Simulation summary

r²SCAN gives the complex formed by hydrogen in an interstitial position and nitrogen in an interstitial position in 4H-SiC (4H polytype, charge +1, Cs symmetry, local vibrational mode: the 3rd highest of 5, mainly a stretch of C-N) a change in harmonic vibrational frequency on ¹⁵N labelling of the ¹⁴N atom of the defect of -21.4 cm⁻¹ and an isotopic shift Δω in the harmonic approximation (¹³C relative to ¹²C at a site 1.09 Å from the H of the defect) of -27.6 cm⁻¹.

r²SCAN gives B on Si's site next to In on Si's site in diamond cubic Si (Fd-3m) (charge -1, C3v symmetry, local vibrational mode: the only one, 2-fold degenerate) an isotopic shift Δν in the harmonic approximation (¹⁰B relative to ¹¹B at the B atom of the defect) of 25.7 cm⁻¹.

r²SCAN predicts that the complex formed by a carbon-for-silicon substitution and a gallium-for-silicon substitution in low quartz (SiO2) (charge -1, C1 symmetry, local vibrational mode: the 3rd highest of 5, in a phonon gap) (remark: its lab check passed, but had no case like this) has a harmonic vibrational frequency shift on substituting ¹³C for the defect's ¹²C of -11.0 cm⁻¹ and a ¹⁶O → ¹⁸O isotope shift of the harmonic frequency for an O atom 1.43 Å from the defect C atom of -18.7 cm⁻¹.

r²SCAN gives the complex formed by an aluminum-for-gallium substitution and a native nitrogen interstitial in hexagonal GaN (charge -1, C1 symmetry, local vibrational mode: the highest of 8) a change in harmonic vibrational frequency on ¹⁵N labelling of the ¹⁴N atom of the defect of -24.6 cm⁻¹ and a ¹⁴N → ¹⁵N isotope shift of the harmonic frequency for an N atom 1.49 Å from the defect N atom of -9.1 cm⁻¹.